First-principles data

added oxygen atom in amorphous Ti35Si22N43, in one cell, at the highest saddle of the easiest endless path, with nearby atoms Si 1.84, Si 1.85, Ti 2.09 Å away, without zero-point energy by DFT (r2SCAN) (remark: not checked against measurements; for H in metallic glasses such barriers are mostly above the measured ones; a learned potential made the glass) → activation energy of permeability (per atom, from triplet-state O2 gas) -1.85 eV, E_a for diffusion 2.44 eV
Hf(N(CH3)2)Cp adsorbed on Hf/N-terminated HfN(100) by rev-vdW-DF2 (remark: the program warned about an electronic state) → longest Hf-C bond length in the adsorbate 2.54 Å, longest C-C bond length in the adsorbate 1.44 Å
α-ThSi2-type lanthanum disilicide by PBEsol + Boltzmann transport (remark: the same calculation in r2SCAN missed its lab check) → EMFP at 295 K, ∥ a (ρλ product / phonon-limited resistivity) 5.93 nm, electron mean free path λ along c at 295 K, from the ρλ product and the phonon-limited resistivity 5.96 nm, current-weighted electron MFP along a at 295 K 6.56 nm, current-weighted electron mean free path along the c axis at 295 K 6.49 nm
aluminum nitride, pair made of a C-on-N substitution and an Al vacancy, charge -1, spin 1/2, about Cs symmetry, nucleus: N with 4 Al at 1.88 to 1.90 Å, 2.91 Å from the atom with the most spin, mean of 2 alike by PBEsol on HSE06 geometries (remark: this charge is never the stable one) → ¹⁴N Fermi contact hyperfine constant 2.23 MHz, ¹⁴N anisotropic hyperfine constant b (A∥ = a + 2b) 2.30 MHz, C_Q(¹⁴N) -0.05 MHz, ∫(ρ↑ − ρ↓) dV over the atom's Voronoi cell 0.041 electrons
dissociative electron attachment to gas-phase AsHF yielding AsF⁻ + H by PBE0-D3(BJ)//ωB97X-D3(BJ) (remark: not checked against measurements) → thermodynamic threshold (T = 0 K) 1.75 eV
gallium nitride, pair made of a Sn-on-Ga substitution and a Ga vacancy, net spin 1 μB at charge -1 and 0 μB at charge -2 by HISS (remark: this method missed its lab check) → double acceptor level (-2/-1) above E_v 2.36 eV, double acceptor level (-2/-1) below E_c 1.70 eV
the reaction cyclo[C(CH2CH3)CHCH(O)CHCHCH]* → PhEt* + O* on Mo(111), PhEt: ethylbenzene by RPBE//rev-vdW-DF2 → intrinsic activation energy of the surface step, from the adsorbed reactant 0.28 eV
formation of Mo(HBr)(NH2)Br* from Mo(NH3)Br2* on the Mo/N-terminated (001) surface of β-Mo2N by harmonic transition-state theory on r2SCAN+rVV10//rev-vdW-DF2 (remark: the same calculation in rev-vdW-DF2 missed its lab check on barriers) → lg(k_fwd/s⁻¹) at 200 °C -6.3, lg(k_fwd/s⁻¹) at 300 °C -3.0, lg(k_fwd/s⁻¹) at 400 °C -0.6, common logarithm of the rate constant of the back reaction in s⁻¹ at 300 °C 9.7